cubic Cu (copper) (Fm3̄m, cubic), magnesium as a solute on the (111) face, unreconstructed stepped (332) surface, 11.7 Å wide terraces, close-packed B steps with triangular microfacets, one first-layer Cu at the terrace center replaced by Mg every 7.6 Å parallel to the step | DFT (PBEsol) | height relative to the unrelaxed terrace 0.50 angstrom | minimum Mg-Cu distance 2.61 angstrom